Sc3Cu2Zn (P4/mmm, no. 123) | DFT-PBEsol (remark: without LO-TO splitting) | highest zone-center phonon 234 cm⁻¹
Zr6RhNi (Pm-3, no. 200) | PBEsol+DMFT | largest lasting moment of a d shell in the paramagnet 0.053 μB | largest instantaneous moment of a d shell 1.247 μB | mass enhancement of the quasiparticles 1.038
Ge4SeTe3 (P4/mmm) | DFT-PBEsol | volume 25 Å³ per atom
AgCu4 (I4/m, no. 87) | DFT-PBEsol (remark: without LO-TO splitting) | highest zone-center phonon 220 cm⁻¹
K2RbScI6 (R3, no. 146), using the K2RbYI6 cell parameters | DFT-PBEsol | lowest optical phonon at the zone centre (negative if imaginary) 26.36 cm⁻¹
La2Rh4ZnGe3 (P-4m2) | DFT-PBEsol | elastic constant C33 180.2 GPa | elastic constant C44 44.71 GPa | Poisson's ratio (Hill average) 0.384 | longitudinal speed of sound in a polycrystal 4.601 km/s | transverse speed of sound in a polycrystal 2.001 km/s | elastic Debye temperature 256.2 K
Ca2Co3Cu (R-3m, no. 166), using the Ca2Co3Au cell parameters | DFT-HSE06 | density of states within about 0.2 eV of the Fermi level 0.274 states/eV per atom | spin polarisation near the Fermi level 4.71 % | largest spin moment on one atom 1.934 μB
CsKPdO2 (C2/m, no. 12) | DFT-PBEsol | volume 18 Å³ per atom
Zr3SnO8 (I-42m) | DFT-r2SCAN | formation energy -3.2 eV per atom
VNb4 (R-3m, no. 166) | DFT-r2SCAN | density 8.194 g/cm³ | mean distance to the nearest neighbour 2.796 Å | lattice constant a 4.584 Å | lattice constant c 14.12 Å | mean distance from the Nb site to its 8 nearest neighbours 2.817 Å
ordered Sr0.5Ca0.5IrFeSn2 (C222, no. 21) | r²SCAN+rVV10 (remark: not the ground state) | formation energy -0.2 eV per atom
CsInS2 (R-3m) | vdW-DF2 | formation energy -1.1 eV per atom
Mg3Pd3In (R-3m) | DFT-PBEsol | lowest optical phonon at the zone centre (negative if imaginary) 56.79 cm⁻¹ | resistivity from phonons at 300 K (in the basal plane) 13.39 μΩ cm | resistivity from phonons at 300 K (along c) 11.08 μΩ cm | electron-phonon coupling constant λ 0.344 | electrons' mean free path at 300 K 12.25 nm
CdBe2S2Se (Imm2, no. 44) | DFT-PBEsol | electron effective mass 0.44 electron masses
ZrVBr6 (P-31m, no. 162) | rVV10 | volume 30 Å³ per atom
Ca2Zn3Se4Te (Imm2, no. 44) | DFT-r2SCAN | formation energy -1.2 eV per atom
KTaF6 (Fm-3m), on the lattice of TlTaF6 | DFT-PBEsol (remark: without LO-TO splitting) | highest zone-center phonon 672 cm⁻¹
Cu2SnSb (P-6m2, no. 187) | DFT-HSE06 | calculated band gap 0.0 eV
AlB3N3As (Pm, no. 6) | DFT-PBEsol | formation energy -0.6 eV per atom
TiRhAg2 (I4/mmm, no. 139) | PET-OMat-S (machine-learned potential) (remark: without LO-TO splitting) | highest zone-center phonon 220 cm⁻¹
Mg2Pt (I4/mcm), on the lattice of Mg2Ni | DFT-HSE06 | density of states within about 0.2 eV of the Fermi level 0.137 states/eV per atom
BeHgZn2S4 (I-42m, no. 121) | EV93 | mean electronic relative permittivity 5.936 | long-wavelength refractive index (mean over directions) 2.437 | birefringence (extraordinary less ordinary index) -0.096
ordered Rb2S0.5Se0.5 (P4/mmm, no. 123) | DFT-HSE06 | calculated smallest direct gap 2.774 eV
RbTlS (R3m, no. 160) | DFT-r2SCAN | lattice constant a 4.343 Å | lattice constant c 18.94 Å | density 5.186 g/cm³ | mean distance to the nearest neighbour 2.987 Å